According to ωB97M-V//ωB97X-D3(BJ), the gas-phase dissociative electron attachment e⁻ + SbH2(SiMe3) → SbH(SiMe3)⁻ + H (remark: not checked against measurements) has a thermochemical threshold energy at 0 K of 1.23 eV.